Calculated properties

crystal & space group & system & theory & remark & result \\
\hline
Au2In2Sb & P-3m1 & +2% biaxial strain in the (0001) plane & DFT-HSE06 & - & density of states within about 0.2 eV of the Fermi energy 0.337 states/eV per atom \\
tetragonal Pt$_{4}$Ni$_{3}$PdAu$_{4}$In$_{4}$ & I4mm, No. 107 & - & DFT-PBEsol & - & formation energy from the elements -0.2 eV/atom \\
hexagonal HfCr$_{2}$AlC$_{2}$ & P6$_{3}$/mmc, No. 194 & - & DFT-r2SCAN & - & transverse sound velocity v$_{t}$ of the polycrystalline aggregate 3.809 km/s; Debye temperature from elastic wave velocities 542.9 K \\
tetragonal BiOBr & P4/nmm & -4.5% biaxial strain in the (001) plane & rev-vdW-DF2 & - & median energy of optical transitions 5.482 eV; strain energy 40.96 meV/atom; average in-plane stress (tensile positive) -7.034 GPa \\
orthorhombic Zn$_{2}$Ni$_{12}$CuAg & Cmmm, No. 65 & biaxially strained by -2.25% in the (001) plane, cell otherwise fixed & PBEsol+DMFT & - & calculated band-gap energy 0.0 eV \\
tetragonal Rh$_{2}$Co$_{3}$ & I4/mmm, No. 139 & at 4 GPa & DFT-PBEsol & doubtful & total magnetic moment per atom 1.0 μ_B/atom \\
orthorhombic C$_{5}$H$_{10}$CdN$_{4}$O$_{4}$S$_{2}$ & P2$_{1}$2$_{1}$2$_{1}$, No. 19 & at 6 GPa & rVV10 & without LO-TO splitting & highest Γ-point phonon frequency 3437 cm^-1 \\
rhombohedral Hf$_{3}$Fe$_{4}$Sn & R$\bar{3}$m, No. 166 & - & DFT-HSE06 & - & CBM effective mass 0.52 m0 \\
Sc2SiSe & R-3m & - & SCAN+rVV10 & - & V/N 20 Å3/atom \\
Pd6In & R-3 & - & GFN1-xTB (tight binding) & - & V/N 16 Å3/atom \\
hexagonal Co$_{6}$NbSi$_{4}$ & P$\bar{6}$m2, No. 187 & - & PET-OMat-S (machine-learned potential) & - & Hill shear modulus 110.0 GPa; E$_{VRH}$ 281.1 GPa; elastic modulus C$_{11}$ 343.6 GPa; elastic modulus C$_{12}$ 145.7 GPa; elastic modulus C$_{13}$ 141.4 GPa; elastic modulus C$_{33}$ 348.0 GPa \\
KMn4As3 & P4/mmm & - & PET-OMat-S (machine-learned potential) & doubtful: it relaxed to a cell whose proportions differ from the given one's by over 8% & B$_{0}$ 42 GPa \\